Computed values

crystal; symmetry; system; experimental value; theory; remark; result
C10H12CdN4O4; No. 2; -; -; r2SCAN+rVV10; -; "max. phonon frequency 3245 cm^-1; DOS-weighted average phonon frequency ω_av 1076 cm^-1; Debye temperature from the first moment of the phonon density of states 2064 K; largest gap in the phonon spectrum 1282 cm^-1; vibrational energy at 0 K 200.1 meV per atom; specific heat c_v at 298 K 0.845 J/g·K"
ClErH2O2; No. 11; -; -; r2SCAN+rVV10; -; "root-mean-square displacement of erbium atoms along a at 298 K 0.074 Å; rms displacement of Er along the b axis at 298 K 0.064 Å; root-mean-square displacement of erbium along the c axis at 298 K 0.088 Å; root-mean-square displacement of oxygen atoms along a at 298 K 0.083 Å; rms displacement of O along the b axis at 298 K 0.087 Å; root-mean-square displacement of oxygen along the c axis at 298 K 0.089 Å"
Bi2(SO4)3; C2/c; -; Bi2(SO4)3 (phase not stated): density 5.08 g/cm³; DFT (r2SCAN); -; "average linear thermal expansion coefficient at 300 K 13.8 10⁻⁶/K; average Gruneisen parameter at 300 K 0.75; (∂P/∂T)_V at 300 K 1.4 MPa/K; zero-point volume expansion 0.70 % of volume; average atomic volume at 300 K 14.51 A^3/atom; crystal density (300 K) 4.75 g/cm³"
Cu3Mg2O6Sb; No. 167; -; -; DFT (r2SCAN); without LO-TO splitting; highest optical phonon frequency at Γ 754 cm^-1
CaO6RuSc; No. 163; -; -; DFT (r2SCAN); -; "averaged Ca self-IFC 97 N/m; averaged Sc self-IFC 199 N/m; averaged Ru self-IFC 602 N/m; averaged O self-IFC 186 N/m"
MgO6Pd2Pt; No. 65; hole carriers; -; HSE06+SOC; -; "Seebeck coefficient (1e+18 cm⁻³ doping, 600 K) 200 uV/K; Seebeck coefficient (1e+19 cm⁻³ doping, 600 K) 364 uV/K; Seebeck coefficient (1e+20 cm⁻³ doping, 600 K) 264 uV/K; Seebeck coefficient (1e+21 cm⁻³ doping, 600 K) 98 uV/K"
NiO6V2; No. 15; temp. 300 K; -; r2SCAN+U; -; "phonon thermal conductivity in the a direction inside one 100 nm grain 2.4 W/m-K; κ_L along b in a single 100 nm grain 2.4 W/m-K; lattice thermal conductivity along the c axis within a single 100 nm grain 4.0 W/m-K"
AsCuIn2Te2; No. 119; -; -; r2SCAN+rVV10; -; "Cu RMS displacement per axis at 0 K 0.053 Å; In RMS displacement per axis at 0 K 0.043 Å; As RMS displacement per axis at 0 K 0.044 Å; Te RMS displacement per axis at 0 K 0.039 Å"
IOF3; P212121; -; -; r2SCAN and r2SCAN+rVV10; -; "maximum Pockels coefficient r_max 2.43 pm/V; maximum n³r 12.3 pm/V; maximum electro-optic figure of merit n³r/ε (ε along the field) 2.09 pm/V"
Mo2O11Ta2; No. 166; hole carriers; -; HSE06+SOC; -; "Seebeck coefficient (1e+18 cm⁻³ doping, 300 K) 767 uV/K; Seebeck coefficient (1e+19 cm⁻³ doping, 300 K) 569 uV/K; Seebeck coefficient (1e+20 cm⁻³ doping, 300 K) 374 uV/K; Seebeck coefficient (1e+21 cm⁻³ doping, 300 K) 189 uV/K"
Cu3NbSe3Te; No. 160; -; -; DFT (r2SCAN); signs depend on the cell's orientation; "piezoelectric charge coefficient d15 -2.7 pC/N; piezoelectric charge coefficient d22 -2.4 pC/N; piezoelectric charge coefficient d31 -1.9 pC/N; piezoelectric charge coefficient d33 2.3 pC/N"
Pb2(CO3)Cl2; P4/mbm; -; -; DFT (r2SCAN); -; "averaged Pb self-IFC 75 N/m; averaged C self-IFC 854 N/m; averaged O self-IFC 371 N/m; averaged Cl self-IFC 33 N/m"
ClFeMoO4; No. 129; -; -; r2SCAN+U+rVV10; "has imaginary modes; without LO-TO splitting"; highest optical phonon frequency at Γ 987 cm^-1
FLaO3Si; No. 190; -; -; DFT (r2SCAN); signs depend on the cell's orientation; piezoelectric charge coefficient d11 -8.0 pC/N
EuH4Mg; No. 36; -; -; r2SCAN and HSE06; -; "peak electromechanical coupling k² of the shear thickness mode 10.0 %; maximum effective transverse piezoelectric stress constant of a clamped thin film 0.85 C m⁻²; max. energy harvesting FoM 7.4 GPa"
krausite (KFe(SO4)2·H2O); -; -; -; r2SCAN+U; without LO-TO splitting; highest optical phonon frequency at Γ 3558 cm^-1
AgPt2Se3; No. 164; -; -; DFT (r2SCAN); -; "high-frequency dielectric constant 24.7; ionic dielectric constant 4.41; refraction index 4.97; optical birefringence 1.654; reflectance in the transparent region below the gap 0.443; high-frequency polarizability α_∞ 26.5 Å³ per formula unit"
SnSr4Te5; No. 79; temp. 300 K; -; r2SCAN+rVV10; -; "median MFP of heat-carrying phonons 20 nm; median v_g (heat carriers) 1.6 km s⁻¹; median lifetime of heat-carrying phonons 11 ps"
Al16Pd7Ti6; No. 225; -; -; DFT (r2SCAN); -; "T_c (μ* = 0.10) 3.8 K; T_c (μ* = 0.16) 1.8 K"
B2Na2S5; No. 62; -; -; DFT (r2SCAN); -; "root-mean-square displacement of sulfur atoms along a at 298 K 0.148 Å; rms displacement of S along the b axis at 298 K 0.198 Å; root-mean-square displacement of sulfur along the c axis at 298 K 0.151 Å"
Ag2BInS4; No. 82; electrons as charge carriers; -; HSE06+SOC; -; "Seebeck coefficient (1e+18 cm⁻³ doping, 300 K) -298 uV/K; Seebeck coefficient (1e+19 cm⁻³ doping, 300 K) -124 uV/K; Seebeck coefficient (1e+20 cm⁻³ doping, 300 K) -33 uV/K"
BaO16Ta6; No. 38; hole carriers; -; HSE06+SOC; -; "Seebeck coefficient (1e+18 cm⁻³ doping, 900 K) 745 uV/K; Seebeck coefficient (1e+19 cm⁻³ doping, 900 K) 546 uV/K; Seebeck coefficient (1e+20 cm⁻³ doping, 900 K) 349 uV/K; Seebeck coefficient (1e+21 cm⁻³ doping, 900 K) 162 uV/K"
stannite BeCu2S4Sn; -; electrons as charge carriers; -; r2SCAN+SOC; The undoped crystal's own electrons and holes change the coefficient by 10 μV/K or more up to 10¹⁸ per cm³ at 600 K and up to 10¹⁹ at 900 K, and the second set's often at heavier doping and lower temperature too. Those values hang on the gap, and on giving electrons and holes the same relaxation time. r2SCAN usually makes a gap too narrow. HSE06 gives these bands a gap of 1.16 eV; "Seebeck coefficient (1e+18 cm⁻³ doping, 600 K) -250 uV/K; Seebeck coefficient (1e+19 cm⁻³ doping, 600 K) -279 uV/K; Seebeck coefficient (1e+20 cm⁻³ doping, 600 K) -167 uV/K; Seebeck coefficient (1e+21 cm⁻³ doping, 600 K) -60 uV/K"
Cr3O8; No. 12; -; -; r2SCAN+U+rVV10; has imaginary modes; "minimum phonon frequency (negative if imaginary) -24 cm^-1; max. phonon frequency 1085 cm^-1; highest longitudinal-optic mode frequency at the Brillouin zone centre 1082 cm^-1"